Calculated properties

Task: estimate the HSE06 on r2SCAN geometries result for an In atom (bonded to 5 O and 1 H; to 6 O without the defect; 2.04 Å from the defect) at an O vacancy holding two H (charge +2; as one H on metal and a hydroxyl; the missing O was bonded to 2 In and 1 Ga; nearest metals Ga at 1.9 Å, In at 2.0 Å, In at 2.3 Å, Ga at 3.3 Å and Zn at 3.6 Å) in InGaZnO4 quenched into the amorphous state at 3 K ps⁻¹ (remark: such values missed their lab check, which had only other elements; a learned potential made the glass; the sign means little, as η is near 1).
Answer: ¹¹⁵In NMR quadrupolar coupling parameter C_Q -166 MHz

Task: estimate the HSE06-D3(BJ)//r2SCAN+rVV10 with a ωB97M-V cluster correction result for the reaction CH3* + H* → CH4(g) (recombinative desorption) at two neighbouring rebonded atoms at a step's foot (Si-CH3 and Si-H) on stepped Si(001)-(2×1) with rebonded SB steps, Cl-terminated except at the reaction site (slab model with a 4.73 nm² lateral cell) (remark: r2SCAN+rVV10 missed its lab check on barriers; a state with two lone dangling bonds may have a lower, spin-polarized form).
Answer: barrier height 3.31 eV

Task: estimate the r2SCAN on r2SCAN+rVV10 geometries result for the adsorbed product of the step O-H* + BCl3 → O-BCl2* + HCl on hydroxyl-terminated α-Al2O3(0001) at a bridging OH coverage of 15.3 nm⁻² (coverage = 0.73/nm2) (remark: the product may have lower forms).
Answer: adsorption-induced vacuum level shift ΔE_vac (relative to the surface without adsorbate) 0.56 eV

Q: What does LC-ωPBE-D3(BJ)/SMD//B3LYP-D4 with no outer waters give for the formation of trigonal bipyramidal [ZrF(OH)3(H2O)] (singlet) from distorted octahedral [ZrF(OH)3(H2O)2] (singlet) in water (water gained or lost referenced to the liquid) (remark: not checked against measurements)?
A: The change in standard Gibbs free energy at 25 °C is 11.5 kJ/mol.